First-principles data

## acetic acid adsorbed on amorphous InGaZnO4 with 6.9 OH per nm², non-dissociative adsorption, θ = 0.86 nm⁻²
r²SCAN+rVV10 results
remark: one small patch, and a learned potential made the glass; the surface is metastable, as it has a lower form
net atoms-in-molecules (Bader) charge on the adsorbate: -0.05 e
adsorption-induced change in vacuum level, ΔE_vac: -0.42 eV

## bare (110) face of tungsten, reaction SiMe2(nBu)(NMe2) → SiMe2(nBu)* + NMe2* (SiMe2(nBu)(NMe2) = butyl(dimethylamino)dimethylsilane), in-plane cell area 1.13 nm²
rev-vdW-DF2//r²SCAN+rVV10 results
remark: r2SCAN+rVV10 missed its lab check on barriers; a lower path may exist; crowded by its periodic images
surface reaction barrier starting from the adsorbed state: 0.62 eV
saddle-point energy relative to the isolated reactants: -0.79 eV